DFT results

compound	symmetry	case	theory	result
Fe$_{2}$Co$_{3}$Ge	P-3m1, no. 164	600 K	r2SCAN	frequency below which heat is carried (50%) 157 cm-1; frequency below which heat is carried (90%) 235 cm-1
Y4N2SeS2	C2/m	-	r2SCAN	mean phonon frequency (Y) 170 cm-1; mean phonon frequency (N) 466 cm-1; mean phonon frequency (Se) 159 cm-1; mean phonon frequency (S) 211 cm-1
AgNiGaF$_{6}$	P-31c, no. 163	300 K	r2SCAN+U	median speed (heat carriers along the worst direction) 1.2 km/s; median lifetime (heat carriers along the worst direction) 4.4 ps
MgZnSe$_{2}$	P-4m2, no. 115	-	r2SCAN+rVV10	isochoric specific heat at 298 K 0.375 J/(g K)